Simulation summary

CaZrO3 (space group R3c)
functional: DFT-r2SCAN
electronic permittivity: 4.14
lowest optical vibration at Γ: 179 cm⁻¹
highest vibration at Γ, with the longitudinal shift: 769 cm⁻¹
mean frequency of the polar vibrations: 254 cm⁻¹

lutetium molybdate (space group #60)
functional: DFT-HSE06
electronic permittivity: 2.71
lowest optical vibration at Γ: 39 cm⁻¹
highest vibration at Γ, with the longitudinal shift: 1021 cm⁻¹

zinc telluride (space group #216)
functional: r2SCANh
electronic permittivity: 7.38
lowest optical vibration at Γ: 177 cm⁻¹
highest vibration at Γ, with the longitudinal shift: 206 cm⁻¹
experiment: electronic permittivity = 7.28 (sphalerite)

InI7 (space group #2)
functional: DFT-r2SCAN
electronic permittivity: 6.62

Ba5As2O2 (space group #123)
functional: DFT-r2SCAN
electronic permittivity: 7.10
lowest optical vibration at Γ: 29 cm⁻¹
highest vibration at Γ, with the longitudinal shift: 359 cm⁻¹
lowest polar vibration: 39 cm⁻¹
static birefringence: 0.99

alumotantite (aluminum tantalate)
functional: DFT-HSE06
electronic permittivity: 4.24
lowest optical vibration at Γ: 90 cm⁻¹
highest vibration at Γ, with the longitudinal shift: 879 cm⁻¹

LiNbO3-type zinc metastannate
functional: DFT-HSE06
electronic permittivity: 4.03
lowest optical vibration at Γ: 109 cm⁻¹
highest vibration at Γ, with the longitudinal shift: 718 cm⁻¹

chalcopyrite silver aluminum telluride
functional: DFT-r2SCAN
electronic permittivity: 7.61

Aurivillius-phase strontium bismuth tantalate (space group #36)
functional: DFT-HSE06
electronic permittivity: 4.79
lowest optical vibration at Γ: 36 cm⁻¹
highest vibration at Γ, with the longitudinal shift: 930 cm⁻¹
experiment: electronic permittivity = 5.3

Mg2Nb2O7 (space group C2/m)
functional: DFT-r2SCAN
electronic permittivity: 3.51
lowest optical vibration at Γ: 5 cm⁻¹
highest vibration at Γ, with the longitudinal shift: 1011 cm⁻¹

AlFeNa2Si4O12 (space group #5)
functional: HSE06, on the structure from r2SCAN+U
electronic permittivity: 2.93

scandium aluminate perovskite
functional: DFT-r2SCAN
electronic permittivity: 4.11
lowest optical vibration at Γ: 151 cm⁻¹
highest vibration at Γ, with the longitudinal shift: 811 cm⁻¹
mean frequency of the polar vibrations: 283 cm⁻¹
least principal static permittivity: 15.9

TiRb2Cl4F2 (space group #12)
functional: r2SCANh
electronic permittivity: 2.60
lowest optical vibration at Γ: 46 cm⁻¹
highest vibration at Γ, with the longitudinal shift: 664 cm⁻¹

ordered ZnTe0.75S0.25 (space group #31)
functional: DFT-r2SCAN
electronic permittivity: 7.20
lowest optical vibration at Γ: 46 cm⁻¹
highest vibration at Γ, with the longitudinal shift: 307 cm⁻¹

MnMgBi2O6 (space group #15)
functional: HSE06, on the structure from r2SCAN+U
electronic permittivity: 6.14

dolomite-type MgSnB2O6
functional: DFT-r2SCAN
electronic permittivity: 3.17
lowest optical vibration at Γ: 218 cm⁻¹
highest vibration at Γ, with the longitudinal shift: 1412 cm⁻¹

ordered Cd0.5Zn0.5Te (space group #122)
functional: r2SCANh
electronic permittivity: 7.25
lowest optical vibration at Γ: 44 cm⁻¹
highest vibration at Γ, with the longitudinal shift: 194 cm⁻¹

ordered Ba0.2Sr0.8O (space group #12)
functional: r2SCANh
electronic permittivity: 3.47
lowest optical vibration at Γ: 79 cm⁻¹
highest vibration at Γ, with the longitudinal shift: 473 cm⁻¹

Sr4As2O (space group #139)
functional: DFT-PBEsol
electronic permittivity: 8.07
lowest optical vibration at Γ: 25 cm⁻¹
highest vibration at Γ, with the longitudinal shift: 387 cm⁻¹
mean frequency of the polar vibrations: 28 cm⁻¹

Ag2BeSnS4 (space group I-42m)
functional: DFT-r2SCAN
electronic permittivity: 6.69

YScO3 (space group Pnma)
functional: PBE0
electronic permittivity: 4.05
lowest optical vibration at Γ: 97 cm⁻¹
highest vibration at Γ, with the longitudinal shift: 716 cm⁻¹

Ba5Nb4O15 (space group P-3m1)
functional: r2SCANh
electronic permittivity: 4.43
lowest optical vibration at Γ: 67 cm⁻¹
highest vibration at Γ, with the longitudinal shift: 872 cm⁻¹

ZrPbO4 (space group #88)
functional: DFT-r2SCAN
electronic permittivity: 6.04
lowest optical vibration at Γ: 14 cm⁻¹
highest vibration at Γ, with the longitudinal shift: 658 cm⁻¹

CuNa3O2 (space group #136)
functional: DFT-r2SCAN
electronic permittivity: 3.17
lowest optical vibration at Γ: 69 cm⁻¹
highest vibration at Γ, with the longitudinal shift: 690 cm⁻¹
lowest polar vibration: 91 cm⁻¹
static birefringence: 0.09